## Zn2Ge3O8 (C2/m)
r²SCAN results
enthalpy of formation: -1.75 eV atom⁻¹

## triclinic CdZn3Sb4P4 (#1)
GGA-PBEsol results
enthalpy of formation: 0.01 eV atom⁻¹